Simulation summary

Compound; Symmetry; Case; Functional; Result
monoclinic HfO2; -; silver-for-hafnium substitution (Ag_Hf), charge +2, spin 1/2, about C1 symmetry, nucleus: O with 3 Hf at 2.15 to 2.21 Å, with the most spin; r2SCAN on HSE06 geometries; "quadrupolar coupling constant χ of oxygen-17 -10.8 MHz; spin density integrated over the atom's Voronoi cell 0.677 electrons"
α-quartz SiO2; P3221; Hf on Si's site next to N on O's site, charge +1, spin 1, about C1 symmetry, nucleus: O with 2 Si at 1.59 to 1.62 Å, 2.72 Å from the atom with the most spin; HSE; "¹⁷O Fermi contact term -0.84 MHz; uniaxial hyperfine constant b of the oxygen-17 nucleus (A∥ = a + 2b) -2.64 MHz; quadrupolar coupling constant χ of oxygen-17 -5.25 MHz; asymmetry parameter of the electric-field-gradient (EFG) tensor 0.30; spin density integrated over the atom's Voronoi cell 0.031 electrons; p contribution to the site's PAW-sphere spin magnetisation 0.028 electrons"